Computed values

Compound & Symmetry & Case & Theory & Remark & Spin population summed over all Nb atoms [electrons] & Spin population summed over all O atoms [electrons] & Spin population summed over all Zr atoms [electrons] \\
\hline
monoclinic ZrO2 & P21/c & Nb on Zr's site next to interstitial O, charge 0, spin 1/2, about C1 symmetry & DD-PBE0 on HSE06 geometries & this charge is never the stable one & 0.00 & 1.04 & -0.04 \\